formula & symmetry & system & method & remark & result \\
\hline
amorphous multicomponent oxide with In, Ga and Zn cations in a mole ratio of 1:2:1 & - & O atom (neighbours Ga at 1.84 Å (which has 4 O), Ga at 1.90 Å (4 O), In at 2.13 Å (5 O); 3.38 Å from the defect) at an O vacancy holding one H (charge -1; as H on metal; the missing O was bonded to 3 In and 1 Ga; nearest metals Ga at 2.3 Å, In at 2.3 Å, In at 2.4 Å, In at 2.5 Å and Zn at 3.1 Å) & HSE06 ΔSCF on r2SCAN geometries & not checked against measurements; a learned potential made the glass; it may ionize in a larger cell; metals trap two of the electrons, and in HSE06 such forms are almost never as stable as charge +1; includes a lasting rearrangement of the glass; without the cell's charged background, about 0.2 eV higher per unit of positive charge & core-level O 1s binding-energy shift (relative to its element's mean in the defect-free film) -0.14 eV \\
amorphous multicomponent oxide with In, Ga and Zn cations in a mole ratio of 3:1:2 & - & O atom (neighbours Ga at 1.87 Å (which has 4 O), In at 2.17 Å (5 O), In at 2.17 Å (5 O); 2.91 Å from the defect) at an O vacancy (charge +2; the missing O was bonded to 1 In, 1 Ga and 2 Zn; nearest metals Zn at 2.3 Å, In at 2.7 Å, Zn at 2.7 Å, Ga at 2.9 Å and Ga at 3.3 Å) & HSE06 ΔSCF on r2SCAN geometries & not checked against measurements; a learned potential made the glass; without the cell's charged background, about 0.2 eV higher per unit of positive charge & core-level O 1s binding-energy shift (relative to its element's mean in the defect-free film) 0.26 eV \\
amorphous InGaZnO4 quenched at 3 K/ps & - & O atom (neighbours Ga at 1.81 Å (which has 4 O), Zn at 2.01 Å (4 O), In at 2.13 Å (5 O); 2.88 Å from the defect) at an O vacancy (charge 0; the missing O was bonded to 1 In and 2 Ga; nearest metals Ga at 1.5 Å, Ga at 1.7 Å, In at 2.4 Å, In at 3.2 Å and Ga at 3.6 Å) & LAK ΔSCF on r2SCAN geometries & not checked against measurements; a learned potential made the glass & core-level O 1s binding-energy shift (relative to its element's mean in the defect-free film) -0.09 eV \\
α-quartz SiO2 & P3221 & As on Si's site next to Ga on Si's site, charge 0, atom: O with 1 As at 1.65 Å and 1 Ga at 1.89 Å, 1.6 Å from the defect & r2SCAN ΔSCF & such values missed their lab check & core-level O 1s binding-energy shift (relative to the perfect crystal) 0.09 eV; initial-state part of the O 1s shift (relative to the perfect crystal) 0.92 eV; final-state (screening) part of the O 1s shift (relative to the perfect crystal) -0.83 eV \\
gallium zinc oxide (amorphous, 1 Ga per 2 Zn) & - & O atom (of those within 4 Å) whose 1s level changes most at an O vacancy holding one H (charge +1) & LAK ΔSCF on r2SCAN geometries & not checked against measurements; a learned potential made the glass; without the cell's charged background, about 0.2 eV higher per unit of positive charge; some sites include a lasting rearrangement of the glass & core-level O 1s binding-energy shift (relative to its element's mean in the defect-free film, mean over 5 sites) 0.21 eV; core-level O 1s binding-energy shift (relative to its element's mean in the defect-free film, lowest of 5 sites) -0.14 eV; core-level O 1s binding-energy shift (relative to its element's mean in the defect-free film, highest of 5 sites) 0.54 eV \\
Al2O3/GaAs(001) stack (Ga-terminated substrate) & - & O atom (bonded to 3 Al at 1.81 to 1.90 Å; 5.2 Å into the amorphous Al2O3 from the interface) in a stack & HSE06 ΔSCF & atoms' shifts narrowly missed their lab check; one small model of the interface & core-level O 1s binding-energy shift (relative to the mean line inside the amorphous Al2O3) -0.52 eV \\
HfZrO4 & Pc & Si on Hf's site next to interstitial H, polar orthorhombic phase, Hf and Zr in alternate (001) planes, charge -1, atom: O with 1 Hf at 2.07 Å and 2 Zr at 2.07 to 2.15 Å, 2.2 Å from the defect & PBEsol ΔSCF on r2SCAN geometries & such values missed their lab check & core-level O 1s binding-energy shift (relative to the same site in the perfect crystal) -0.85 eV; core-level O 1s binding-energy shift (relative to the mean over O's sites in the perfect crystal) -0.62 eV \\
(111)-oriented CoSi2 with a bare surface ending in the atomic planes Si, Co, Si & - & O atom (in OH; bonded to H, and to Si of the surface) of reacted HCOOH (split into OH (on Si) and CHO (on Co and Si)), coverage 0.91 per nm² & PBEsol ΔSCF on r2SCAN+rVV10 geometries & not checked against measurements; other products may be lower & core-level O 1s binding-energy shift (relative to O bonded to H and C in gaseous HCOOH, after adding the adsorbate-free surface's work function) -4.24 eV \\
SiO2 on Si(111) & - & O atom (bonded to 2 Si at 1.60 to 1.72 Å with an angle of 129°; 2.3 Å from the defect's centre; 1.0 Å into the amorphous SiO2 from the interface) at interstitial H (charge -1; 0.5 Å into the amorphous SiO2 from the interface) in a stack & HSE06 ΔSCF & atoms' shifts narrowly missed their lab check; one small model of the interface & core-level O 1s binding-energy shift (relative to the mean line inside the amorphous SiO2 without the defect) -2.12 eV \\
amorphous SiO2 on rutile SnO2(101) & - & O atom (bonded to 2 Si at 1.62 to 1.63 Å with an angle of 152°; 5.0 Å into the amorphous SiO2 from the interface) in a stack & HSE06 ΔSCF & atoms' shifts narrowly missed their lab check; one small model of the interface; includes this model's interface dipole & core-level O 1s binding-energy shift (relative to the mean line inside the rutile SnO2) 1.19 eV \\
Ti3AlC(001)/a-HfO2/Ti3AlC(001) stack & - & O atom (bonded to 3 Hf at 2.06 to 2.07 Å; 2.4 Å from the defect's centre; 3.9 Å into the amorphous HfO2 from the electrode's outer plane) at an O vacancy (1.8 Å into the amorphous HfO2 from the electrode's outer plane) in a stack & LAK ΔSCF on r2SCAN geometries & atoms' shifts narrowly missed their lab check; one small model of the interface; the stack's own moments are left out; the shift's zero is unsure by a few tenths of an eV & core-level O 1s binding-energy shift (relative to the mean line 3 to 5.5 Å from the metal in the amorphous HfO2 without the defect) -0.57 eV \\
amorphous SiO2 on amorphous InGaZnO4 & - & O atom (bonded to 2 Ga at 1.84 Å and 1 In at 2.34 Å; 1.7 Å from the defect's centre; 3.9 Å into the amorphous InGaZnO4 from the interface) at a Ga vacancy with added H (charge -2; 2.9 Å into the amorphous InGaZnO4 from the interface) in a stack & PBEsol ΔSCF on HSE06 geometries & atoms' shifts narrowly missed their lab check; one small model of the interface; includes a wider rearrangement of the stack & core-level O 1s binding-energy shift (relative to the same atom without the defect) -1.08 eV; initial-state part of the O 1s shift (relative to the same atom without the defect) -0.96 eV; final-state (screening) part of the O 1s shift (relative to the same atom without the defect) -0.12 eV \\